Computed values

| Compound | System | Theory | Remark | Result |
|---|---|---|---|---|
| unsupported (001) nanosheet comprising 4 cationic layers of orthorhombic Pca21-HfO$_{2}$ | polar axis: c, supercell: 1x2, area: 52 Å², O²⁻ moved from − face to + face: 1 per supercell, face signs: as-cut polarization | r2SCAN+rVV10 | not checked against measurements; the film left that phase as it relaxed, and what it became depends on the search | cation-plane spacing d(1–2), numbered inwards from the face at the positive end of the polarisation 2.548 Å; cation-plane spacing d(2–3), numbered inwards from the face at the positive end of the polarisation 2.639 Å; cation-plane spacing d(3–4), numbered inwards from the face at the positive end of the polarisation 2.616 Å |
| unsupported (101) nanosheet comprising 8 cationic layers of orthorhombic Pca21-ZrO$_{2}$ | ε$_{biaxial}$ = +3%, 1 OH⁻(ads) on P+ and 1 H⁺(ads) on P− per cell of area 39 Å², polar axis ∥ [001] | r2SCAN+rVV10 | not checked against measurements | cation-plane spacing d(1–2), numbered inwards from the face at the positive end of the polarisation 1.337 Å; cation-plane spacing d(2–3), numbered inwards from the face at the positive end of the polarisation 1.980 Å; cation-plane spacing d(3–4), numbered inwards from the face at the positive end of the polarisation 1.722 Å; cation-plane spacing d(4–5), numbered inwards from the face at the positive end of the polarisation 1.824 Å; cation-plane spacing d(5–6), numbered inwards from the face at the positive end of the polarisation 1.738 Å; cation-plane spacing d(6–7), numbered inwards from the face at the positive end of the polarisation 1.898 Å |